Simulation summary

When Zr3CoBi in P21/m is calculated with PET-OMat-S (machine-learned potential) (remark: without LO-TO splitting), the ω_max(Γ) is 262 cm⁻¹.